Computed values

| Crystal | Symmetry | System | Functional | Mean distance to the nearest neighbour [Å] | Distance between the film's outermost nuclei [Å] | Shortest distance between two atoms [Å] |
|---|---|---|---|---|---|---|
| GeSi4C | Cm | (010) surface, 3.6 Å film | DFT-PBEsol | 1.981 | 2.791 | 1.785 |
| CsCl-type MgSc | - | (110) slab, 12.6 Å slab | DFT-PBEsol | 3.046 | 10.39 | 2.991 |
| tantalum mononitride (TaN) | P-62m, #189 | (10-10) slab, 12.1 Å slab | DFT-PBE | 2.093 | 10.22 | 2.052 |
| Ga3Al2P5 | R3m | (11-20) surface, 7.8 Å film | DFT-PBE | 2.353 | 6.275 | 2.340 |